Calculated properties

r2SCAN meta-GGA gives GaV2C MAX phase a density of states within about 0.4 eV of the Fermi energy of 0.566 states/eV per atom.
In the lab, Fe3Al (Fm-3m) shows an ordered moment of 1.46 μB (for Fe, Fe II site, average). TASK gives cubic triiron aluminide in No. 225 a density of states within about 0.4 eV of the Fermi energy of 0.677 states/eV per atom, a spin polarization ratio near the Fermi energy of -57.20 % and a maximum local spin moment of 2.608 μ_B.
r2SCAN meta-GGA predicts that trigonal InFe2 in No. 164 has a density of states within about 0.4 eV of the Fermi energy of 0.384 states/eV per atom, a spin polarization ratio near the Fermi energy of -15.27 %, a maximum local spin moment of 2.755 μ_B and an orbital magnetic moment μL of the most magnetic species of 0.054 μ_B.
WC gives tetragonal Ga2Ni2IrRuLi2 in No. 115 (superlattice, 1/1 stacking) a density of states within about 0.4 eV of the Fermi energy of 0.691 states/eV per atom.
vdW-DF predicts that tetragonal Ga2Ni3Ta in No. 123 has a density of states within about 0.4 eV of the Fermi energy of 0.674 states/eV per atom.
DFT (PBEsol) gives orthorhombic InAgAuCu in No. 25 (superlattice, 1/1 stacking) a density of states within about 0.4 eV of the Fermi energy of 0.310 states/eV per atom.
HSE06 hybrid DFT gives B19 PtMo a density of states within about 0.4 eV of the Fermi energy of 0.438 states/eV per atom.
SOGGA predicts that HfSnTe4 in P3m1 (2 + 2 superlattice) has a density of states within about 0.4 eV of the Fermi energy of 0.439 states/eV per atom.